Hf2SnS4Se2 (P-3m1, no. 164), tellurium substitutional on selenium (Te_{Se}), 1 in 8 by optB88-vdW (remark: doubtful: it includes the strain energy of another functional's geometry) -> energy of substitution 0.72 eV
MgHg2Te3 (Cm, no. 8), iodine substitutional on tellurium (I_{Te}) (next to 2 Hg and 2 Mg), 1 in 18 by MS1 (remark: doubtful: it includes the strain energy of another functional's geometry) -> energy of substitution 0.29 eV
Hf5Fe4Zn (P4/mmm, no. 123) by GGA-PBEsol -> atomic volume 15.4 A^3/atom
ordered Ba0.8Sr0.2Zn (P4/mmm, no. 123), (110) face, 11.2 Å film by HSE -> theoretical band gap 0.00 eV
Rb4Au2SbBi (Amm2, no. 38), manganese substitutional on gold (Mn_{Au}), 1 in 8 by vdW-DF-C09 -> total spin moment per cell 4 μ_B, largest on-site spin moment 3.961 μ_B
Sr2Ga3 (Fdd2), Al substituting for Ga (10-fold site), 1 in 18 by HSE -> mean density of states in a window of roughly ±0.4 eV centred on E_F 0.416 states/eV per atom
ordered Sr0.5Ca0.5CuP (P-3m1, no. 164) by PET-OMAD-S (machine-learned potential) -> atomic volume 18.9 A^3/atom
LaYPd4Al2 (P-6m2, no. 187), gallium substitutional on aluminum (Ga_{Al}), 1 in 8 by GGA-PBEsol -> mean density of states in a window of roughly ±0.4 eV centred on E_F 0.537 states/eV per atom
Ga7P4As3 (Cm, no. 8), neutral arsenic antisite on the gallium site (As_{Ga}) (site 7 of 7), 42-atom cell by r²SCAN -> mean outward NN displacement Δr around the defect 0.147 Å, maximum change in position of a host atom 0.277 Å
MgB (R-3m, no. 166), (11-20) face, 9.4 Å film by GGA-PBEsol -> electron work function 3.99 eV
BaMgAgGe2 (I-4m2, no. 119), zinc substitutional on germanium (Zn_{Ge}), 1 in 18 by GAM (remark: doubtful: it includes the strain energy of another functional's geometry) -> energy of substitution 0.35 eV
HfTe2 (P63mc, no. 186), scandium substitutional on hafnium (Sc_{Hf}), 1 in 8 by DFT-LDA (remark: doubtful: it includes the strain energy of another functional's geometry) -> energy of substitution -0.67 eV
NbAlC (P4/nmm), (110) surface, 4.4 Å film by HLE17 -> theoretical band gap 0.00 eV
rock salt ScN (Fm-3m, no. 225), neutral scandium monovacancy (V_{Sc}), 32-atom cell by DFT-LDA (remark: doubtful: a missing or small moment may come from starting with too little spin, or none) -> mean density of states in a window of roughly ±0.4 eV centred on E_F 0.267 states/eV per atom
ordered AlP0.5As0.5, (110) slab, about 8 Å thick by HSE -> theoretical minimum direct band gap 2.212 eV
TiNb (P4/mmm, no. 123) by r²SCAN -> formation energy per atom 0.09 eV/atom
Fe5Pt5Pd2, (100) slab, about 12 Å thick (on the ordered crystal's own axes), with Mn for the outermost Fe by HSE -> mean density of states in a window of roughly ±0.2 eV centred on E_F 0.436 states/eV per atom, spin polarization near E_F -35.09 %, largest on-site spin moment 4.355 μ_B
Rh5Zn4Si (P4/mmm, no. 123), (101) face, 11.6 Å film by GGA-PBEsol -> γ_surf 2.32 J/m2
MnPt5P (P4/mmm), neutral Mn vacancy, 28-atom cell, from the pure elements by HSE (remark: doubtful: it includes the strain energy of another functional's geometry) -> E_f 3.72 eV
PdAl2 (Pnma, no. 62), gallium substitutional on aluminum (Ga_{Al}) (10-fold site), 1 in 16 by r²SCAN -> lattice parameter along the a axis 5.490 Å, unit cell dimension b 4.090 Å, c-axis length 8.085 Å, average bond length at the dopant site (10 nearest neighbors) 2.721 Å, change in cell volume per atom 1.393 %
MgCdZn2Te4 (R3m), neutral Te vacancy (next to 3 Mg and 1 Zn), 32-atom cell, from the pure elements by r²SCAN -> E_f 3.81 eV
In5Sn (R32, no. 155), neutral indium monovacancy (V_{In}) (next to 10 In and 2 Sn), 24-atom cell by HSE (remark: doubtful) -> mean density of states in a window of roughly ±0.4 eV centred on E_F 0.484 states/eV per atom
Zr5C4N (Immm), (010) surface, 9.3 Å film by PET-OMAD-S (machine-learned potential) -> γ_surf 1.74 J/m2
Ga4Al2PSb5 (P3m1, no. 156), magnesium substitutional on gallium (Mg_{Ga}) (site 4 of 4), 1 in 12 by GGA-PBEsol -> energy of substitution 0.20 eV
Fe5Ni6Ge, (001) slab, about 10 Å thick (on the ordered crystal's own axes) by r²SCAN -> electron work function 4.67 eV
stannite-type Ag2ZnSnS4, vanadium substitutional on tin, 1 in 4 by r²SCAN -> total spin moment per cell 1 μ_B, largest on-site spin moment 1.079 μ_B
ordered In0.25Ga0.75P0.5Sb0.5 (P-4m2, no. 115), neutral phosphorus antisite on the indium site (P_{In}), 32-atom cell, from the pure elements by HSE (remark: doubtful: it includes the strain energy of another functional's geometry) -> E_f 3.00 eV
MoPt12In3 (P4/mmm), neutral Pt vacancy (site 2 of 5), 32-atom cell, from the pure elements by HSE (remark: doubtful: it includes the strain energy of another functional's geometry) -> E_f 1.56 eV
ScVO4 (P2/c, no. 13), neutral vanadium antisite on the scandium site, 48-atom cell by mBEEF -> theoretical electronic gap between occupied and empty levels 0.772 eV
SnGe2 (Imma), (001) surface, 12.0 Å film, hydrogen-capped by DFT-LDA -> mean density of states in a window of roughly ±0.2 eV centred on E_F 0.039 states/eV per atom
SiSSe (C2/m, no. 12) by HISS -> theoretical width of the largest electronic gap close to E_F 3.800 eV, theoretical electronic gap between occupied and empty levels 3.800 eV
Sc2AsSe (R-3m, no. 166) by MACE-MPA-0 (machine-learned potential) -> bulk modulus B 72 GPa